Computed values

compound & case & method & remark & result \\
\hline
InGaZnO$_4$ (amorphous) & O atom (neighbours Zn at 1.96 Å (which has 4 O), In at 2.10 Å (6 O), In at 2.11 Å (6 O), Zn at 2.25 Å (5 O)), quenched structure 8, no defects, broadening of 1 eV, energy axis shifted so the ZnO peak matches experiment & r2SCAN with half a core hole & not checked against measurements; a learned potential made the glass & O K-edge XANES peak height (absolute cross section, peak 1 of 4) 1.02 Mb; O K-edge XAS peak cross-section (peak 2 of 4) 0.82 Mb; O K-edge NEXAFS cross section at the 3rd of 4 maxima 0.79 Mb; O K-edge NEXAFS peak height (absolute cross section, 4th of 4 peaks) 0.54 Mb \\
Pca2₁ ZrO$_2$ with 3.12% Mg on cation sites, compensated by vacancies on 1.56% of O sites & biaxially strained (0%) (111) film, single Zr$_{31}$MgO$_{63}$ SQS, coherent polarization reversal by exchange of the polar and nonpolar spacer layers & HSE06 on r2SCAN+rVV10 geometries & not checked against measurements & ferroelectric switching barrier 40.6 meV per formula unit \\
H interstitial in amorphous In-Zn-O (In:Zn = 1:2) & charge: -1, H–Zn bonds: 1.63 Å and 1.84 Å, nearest O to H: 2.54 Å & DFT (r2SCAN) & a learned potential made the glass; this method's wavenumbers just missed their lab check & highest H vibrational frequency in the harmonic approximation 1472 cm⁻¹; net Bader charge of H -0.43 e \\
Ru(0001), with a quarter layer of O in hcp hollows (2×2) & surface Ru atom (bonded to 9 Ru, and to Ga of the adsorbate; 1.2 Å below the adsorbate-free surface's top heavy atom) beside reacted GaCl3 (split into ClGa (on Ru) and 2 × Cl (on Ru)), coverage 0.99 per nm² & RPBE ΔSCF on r2SCAN+rVV10 geometries & its lab check passed, but had no case like this; other products may be lower & binding energy E$_b$ of the ruthenium 3d5/2 level with respect to the Fermi energy after calibration to one experimental line 279.44 eV; Ru 3d5/2 core-level shift with respect to the substrate line -0.55 eV \\